DFT results

Q: What does PBEsol give for Si substituting for P in Na3InP2O8 [C2/m] (1 in 8)?
A: The total spin moment per cell is 0.999 Bohr magnetons and the maximum atom-resolved spin moment is 0.371 Bohr magnetons.